Simulation summary

## amorphous InGaZnO4 (cooled at 270 K/ps), Zn atom (bonded to 4 O; 2.64 Å from the defect) at an O vacancy (charge 0; the missing O was bonded to 1 In, 1 Ga and 2 Zn; nearest metals Ga at 1.5 Å, Zn at 1.8 Å, In at 2.3 Å, Zn at 2.6 Å and Ga at 3.4 Å)
r²SCAN results
remark: not checked against measurements; a learned potential made the glass; the structure isn't a minimum in HSE06; includes a lasting rearrangement of the glass; with the core hole its sign may differ
ΔEB(Zn 1s, initial state) with respect to the pristine-film Zn average: 0.30 eV
initial-state Zn 1s core-level shift (CLS) from the same atom's binding energy in the pristine structure: 0.42 eV

## W self-adatom on the (321) face of BCC W, bulk-terminated surface
GGA-PBEsol results
remark: the same calculation in r2SCAN missed its lab check; a lower path may exist
migration energy Em for motion across [1̄11]: 2.29 eV
diffusion activation energy (formation + migration) across [1̄11]: 3.09 eV

## B in place of one Ru atom 2.3 Å below the Ru(10-11) surface
RPBE on rescaled rev-vdW-DF2 geometries results
remark: the same calculation in rev-vdW-DF2 missed its lab check on pure metals; a host atom moved far off its site
reaction energy of B-for-Ru substitution by BH₃ gas, with 3/2 H₂(g) and solid Ru as by-products: 0.79 eV
E_seg (vs. equivalent site 4.4 Å deep, negative when this site is preferred): -0.25 eV

## intermediate of the gas-phase insertion Co(tmeda)Cl2 + SiH2 → Co(SiH2Cl)(tmeda)Cl, quartet, with both the old and the new bonds, off the path; tmeda: tetramethylethylenediamine
ωB97X-D3(BJ) results
S_rel (298 K, 1 bar, separated reactants as zero): -160.6 J/(mol K)
internuclear distance R(Co–H) of the additional bond between the two reactant fragments: 1.87 Å
Mayer bond order of the extra cobalt–hydrogen bond connecting the two reactant fragments: 0.25
q_Hirshfeld (first reactant fragment): 0.21 e
integrated spin density on the atoms of reactant 1: 2.92

## HBr on an a-HfO₂ surface with an OH density of 6.7 nm⁻², molecular adsorbate, areal density 0.84 nm⁻²
r2SCAN+rVV10 results
remark: not checked against measurements; one small patch, and a learned potential made the glass; at best metastable, as a reacted form is lower in r2SCAN+rVV10
electronic adsorption energy ΔE_ads, exothermic negative: -0.44 eV

## Na–Fe pair (neutral atoms, isolated), lowest electronic state identified
scalar-relativistic r2SCAN results
E_HOMO at R = 1 Å: -2.97 eV
E_HOMO at R = 1.1 Å: -2.71 eV
E_HOMO at R = 1.2 Å: -2.85 eV
E_HOMO at R = 1.3 Å: -2.86 eV
E_HOMO at R = 1.4 Å: -3.69 eV
E_HOMO at R = 1.5 Å: -3.67 eV

## clean AlAs(110), band of the rock of CH3 bonded to C (the highest in wavenumber of 3 such; one mode per cell) at the reacting site after the step AsH2C(CH3)3(g) → AsHC(CH3)3* + H* (at two bonded surface atoms (bare Al and bare As)), computational cell 1.4 nm² in area
r2SCAN+rVV10 results
remark: the product may have lower forms
ω_harm: 1174 cm-1
harmonic wavenumber with deuterium substituted for hydrogen: 1026 cm-1

## layered hexagonal (held flat) AlN with Nd on 33.3% of the cation sites, stress-free, one quasi-random Al32Nd16N48 cell
GGA-PBEsol results
remark: not checked against measurements
ΔE vs. wurtzite (B4): 250.0 meV per formula unit